DFT results

At the HSE06 with spin–orbit coupling level, p-type carriers in tellurite (TeO2) shows an absolute Seebeck coefficient S(T = 900 K) at doping level N = 1e+18 cm⁻³ of 752 μV/K, an absolute Seebeck coefficient S(T = 900 K) at doping level N = 1e+19 cm⁻³ of 554 μV/K, an absolute Seebeck coefficient S(T = 900 K) at doping level N = 1e+20 cm⁻³ of 359 μV/K and an absolute Seebeck coefficient S(T = 900 K) at doping level N = 1e+21 cm⁻³ of 183 μV/K. According to r2SCAN, Mg3ZnO4 (Pmmm, no. 47) (at a temperature of 600 K) has an a-axis lattice thermal conductivity of 10 W m⁻¹ K⁻¹, a phonon thermal conductivity along b of 8.6 W m⁻¹ K⁻¹ and a lattice thermal conductivity κl in the c direction of 8.1 W m⁻¹ K⁻¹. According to r2SCAN, YBi(PO4)2 (I-4m2, no. 119) (at a temperature of 600 K) has an a-axis lattice thermal conductivity of 3.1 W m⁻¹ K⁻¹, a phonon thermal conductivity along b of 3.1 W m⁻¹ K⁻¹ and a lattice thermal conductivity κl in the c direction of 4.8 W m⁻¹ K⁻¹. At the r2SCAN+rVV10 level, Rb2CuTaSe4 (Fddd, no. 70) shows a √⟨u²⟩ per Cartesian component for Rb at 0 K of 0.056 angstrom, a √⟨u²⟩ per Cartesian component for Cu at 0 K of 0.053 angstrom, a √⟨u²⟩ per Cartesian component for Ta at 0 K of 0.034 angstrom and a √⟨u²⟩ per Cartesian component for Se at 0 K of 0.049 angstrom. According to r2SCAN with spin–orbit coupling, HfTiS6 (Pm, no. 6) (remark: The undoped crystal's own electrons and holes change the coefficient by 10 μV/K or more up to 10¹⁹ per cm³ at 900 K, and the second set's often at heavier doping and lower temperature too. Those values hang on the gap, and on giving electrons and holes the same relaxation time. r2SCAN usually makes a gap too narrow. HSE06 gives these bands a gap of 1.46 eV) has an intrinsic carrier conc. (T = 600 K) of 4.7e+16 cm⁻³ and an intrinsic carrier conc. (T = 900 K) of 1.5e+18 cm⁻³. According to r2SCAN+rVV10, Sr2Ag2SbP (P-6m2) has a mean phonon frequency of 118 cm-1, a Debye temperature from the mean lattice vibrational frequency of 226 K, a largest frequency gap in the phonon band structure of 0 cm-1, a vibrational zero-point energy of 21.9 meV/atom and a specific heat at constant volume at 298 K of 0.266 kJ/(kg K). According to r2SCAN with spin–orbit coupling, electron carriers in 2H-PbI2 has an absolute Seebeck coefficient S(T = 300 K) at doping level N = 1e+18 cm⁻³ of -408 μV/K, an absolute Seebeck coefficient S(T = 300 K) at doping level N = 1e+19 cm⁻³ of -220 μV/K, an absolute Seebeck coefficient S(T = 300 K) at doping level N = 1e+20 cm⁻³ of -85 μV/K and an absolute Seebeck coefficient S(T = 300 K) at doping level N = 1e+21 cm⁻³ of -20 μV/K. At the r2SCAN level, Cu2ZnSiSe3S (Cm, no. 8) shows a phonon free energy Fph(50 K) of 34 meV/atom, a phonon free energy Fph(100 K) of 30 meV/atom, a phonon free energy Fph(200 K) of 11 meV/atom, a phonon free energy Fph(298 K) of -18 meV/atom, a phonon free energy Fph(600 K) of -150 meV/atom and a phonon free energy Fph(1000 K) of -385 meV/atom.